Simulation summary

| crystal | space group | theory | B0 [GPa] |
|---|---|---|---|
| Ir5Mn | Cmmm, No. 65 | r²SCAN | 307 |
| PtLa4Si5O18 | P1, No. 1 | r²SCAN | 82 |